| crystal | symmetry | case | method | remark | result | measured |
|---|---|---|---|---|---|---|
| Ta5Ga2Si | Fmmm | - | r²SCAN | - | electronic DOS in a window of about ±0.4 eV centered on the Fermi energy 0.385 states/eV per atom | - |
| SnGe₁₅ | Amm2, no. 38 | neutral Ge vacancy (V_{Ge}) (site 4 of 11), 32-site supercell, μ_Sn at the Sn-rich limit | GGA-PBEsol | doubtful | formation energy 2.19 eV | - |
| Al2V2O7 | C2/c | (001) surface, 14.5 Å film | LDA+U | - | E_vac − E_CBM 5.10 eV | - |
| perovskite ZnGeO₃ | Pnma, no. 62 | (001) slab, 10.0 Å thick | HSE | - | ionization potential (IP) 8.07 eV | - |
| TiTaMo4 | Cmmm | (100) surface, 4.4 Å film | v2-sregTM | - | calculated energy band gap 0.00 eV | - |
| NbWMn4 | P-3m1 | - | GGA-PBEsol | - | calculated energy band gap 0.00 eV | - |
| InZn₃ | Cmcm, no. 63 | (001) slab, 8.4 Å thick | HSE12 | - | work function 4.36 eV | - |
| Mo₃TiTe₈ | Pmm2, no. 25 | substitutional Bi impurity at the Te site (Bi_{Te}) (site 3 of 4), 1 out of 16 | HSE | doubtful: it includes the strain energy of another functional's geometry | energy of substitution 1.24 eV | - |
| BiPd₄As₃ | Imm2, no. 44 | (010) slab, 6.0 Å thick | optB88-vdW | - | work function 5.13 eV | - |
| orthorhombic InAgSe₂ | - | (100) slab, 7.3 Å thick | HISS | - | calculated energy band gap 2.28 eV | bulk InAgSe2 (chalcopyrite, I-42d): band gap 1.24 eV (direct) |
| ZnAu₄LaMg₂ | R3̄m, no. 166 | (112̄0) slab, 11.3 Å thick | HSE | - | work function 3.86 eV | - |
| Pt3TaTeSe7 | - | sheet | MS-B86bl | - | electronic DOS in a window of about ±0.4 eV centered on the Fermi energy 0.398 states/eV per atom | - |
| HfZrSe2Te2 | Pm | neutral Se-on-Te antisite (site 1 of 4), 24-atom cell, from the pure elements | MACE-MPA-0 (machine-learned potential) | doubtful: it includes the strain energy of another functional's geometry | formation energy -0.69 eV | - |
| SrLaF5 | C2/c | - | HSE | - | calculated energy band gap 9.13 eV | - |
| CaHOF | Pmn21 | (100) surface, 10.6 Å film | HLE16 | - | ionization potential (IP) 7.18 eV | - |
| Pd₆Ca₂Si | R3̄m, no. 166 | (0001) slab, 10.1 Å thick | mBEEF | doubtful: it includes the strain energy of another functional's geometry | γ_surf 1.10 J m⁻² | - |
| YPtAg | Cmcm | (010) surface, 4.8 Å film | r²SCAN | - | electronic DOS in a window of about ±0.2 eV centered on the Fermi energy 0.442 states/eV per atom | - |
| Sr2CuF8 | C2/m | - | SevenNet-l3i5 (machine-learned potential) | - | volume per atom 15.7 Å3/atom | - |
| LuLiC₂O₆ | R3̄, no. 148 | substitutional Hg impurity at the Li site (Hg_{Li}), 1 out of 4 | DD-r²SCANH | doubtful | calculated largest Eg near the Fermi energy 3.135 eV | - |
| TiZn₂Ag₄GeSe₈ | C2, no. 5 | - | PET-MAD-S 1.6 (machine-learned potential) | - | transverse sound velocity vt of the polycrystalline aggregate 1.575 km s⁻¹; Debye temperature from elastic constants 181.1 K | - |
| Sr₂SiO₄ | Fddd, no. 70 | (001) slab, 16.1 Å thick | HISS | doubtful: it includes the strain energy of another functional's geometry | γ_surf 0.78 J m⁻² | - |
| Pd₂CeGe₂ | I4/mmm, no. 139 | substitutional In impurity at the Ge site (In_{Ge}), dopant: In, 10% | GGA-PBEsol | - | unit cell dimension a 4.319 Å; length of lattice vector c 10.01 Å; mean dopant-site bond length (CN = 5) 2.656 Å; change in average atomic volume 2.455 % | - |
| AlCoNb | Pnma, no. 62 | (100) slab, 12.1 Å thick | N12 | - | work function 3.98 eV | - |
| C₃NH₅Br | P1̄, no. 2 | - | rVV10 | doubtful | hole eff. mass (directional harmonic avg.) 3.729 m_e | - |
| TaBa₂Li₃N₄ | C2/c, no. 15 | (001) slab, 4.8 Å thick | BEEF-vdW | - | E_vac − E_CBM 1.84 eV | - |
| PdSi₃P₄ | I4̄2m, no. 121 | substitutional As impurity at the Si site (As_{Si}) (site 1 of 2), 1 out of 12 | SCAN | - | energy of substitution 1.93 eV | - |
| Cd₃Mg₂S₅ | Imm2, no. 44 | (100) slab, 8.1 Å thick | r²SCAN+D4 | - | calculated energy band gap 2.77 eV | - |
| PtTiO₄ | I4₁md, no. 109 | (100) slab, 9.7 Å thick | vdW-DF2 | - | work function 7.01 eV | - |
| Al₇Ag₂Y₃ | C2/m, no. 12 | substitutional Pb impurity at the Al site (Pb_{Al}) (6-fold site), 1 out of 21 | PET-OMat-S (machine-learned potential) | - | energy of substitution 1.36 eV | - |
| In₃AuBa | I4mm, no. 107 | - | r²SCAN | - | heat of formation -0.61 eV atom⁻¹ | - |
| Hf4BN3 | Pm-3m | neutral N interstitial, 32-atom cell, from the pure elements | LDA | doubtful: it includes the strain energy of another functional's geometry | formation energy 0.78 eV | - |
| CoIrTi₆ | I4/mmm, no. 139 | - | r²SCAN | - | volume per atom 15.6 Å3/atom | - |